Within RPBE, the Zr vacancy on Al-terminated L12 Al3Zr(110) (bulk-terminated, minimum-surface-energy termination) (remark: the same calculation in r2SCAN missed its lab check on pure metals' adatoms; a lower path may exist) is found to have an Em∥, migration barrier in the [001] direction of 2.55 eV and an Ea of diffusion ∥ [001], formation energy included, stoichiometric crystal at 300 °C of 3.82 eV. Cu diffusion by exchange with a vacancy in CoSi₂ (Fm3̄m) (substitutional on the Co site, paired with V_Co) was studied in optB86b-vdW on r2SCAN geometries (remark: not checked against measurements; an upper bound; activation energies built on it missed their lab check), where its 3D migration barrier equals 2.53 eV and its E_saddle,max (solute hops) − E_min (solute–vacancy pair) equals 1.27 eV.